Simulation summary

Q: What does r²SCAN give for Mg5S4Te [I-4m2] ((001)-plane biaxial strain: -1%) (remark: without LO-TO splitting)?
A: The ω_max(Γ) is 397 1/cm.

Q: What does SevenNet-0 (machine-learned potential) give for KLaSe2 [P63/mmc] (remark: without LO-TO splitting)?
A: The ω_max(Γ) is 166 1/cm.

Q: What does r²SCAN give for Si2GeSn [Cm] (uniaxially strained by -1% along [010]) (remark: without LO-TO splitting)?
A: The ω_max(Γ) is 436 1/cm.

Task: estimate the HSE06 result for KIF2 [P63/mmc] (+3% biaxial strain in (10-10), no Poisson relaxation) (remark: without LO-TO splitting).
Answer: ω_max(Γ) 464 1/cm

Q: What does PET-OMAD-S+D3(BJ) (machine-learned potential) give for K2CdGeS4 [C2] (remark: without LO-TO splitting)?
A: The ω_max(Γ) is 385 1/cm.

Q: What does r²SCAN give for inverse Heusler Mn2FeGa [F-43m] ((001)-plane biaxial strain: -2%) (remark: without LO-TO splitting)?
A: The ω_max(Γ) is 288 1/cm.

Q: What does PBEsol give for V2Fe [P-3m1] (fixed V2Ru cell) (remark: without LO-TO splitting)?
A: The ω_max(Γ) is 266 1/cm.

Task: estimate the PBEsol result for NaLiRaSnSe4 [I-4] (+3.6% uniaxial strain along [001]) (remark: without LO-TO splitting).
Answer: ω_max(Γ) 341 1/cm